crystal	symmetry	functional	result
orthorhombic Nd3SbO7	Cmcm	r2SCAN meta-GGA	compression modulus 158 GPa
tetragonal ordered AlSb0.5P0.5	P-4m2	r2SCAN+rVV10	electron band mass 0.28 m0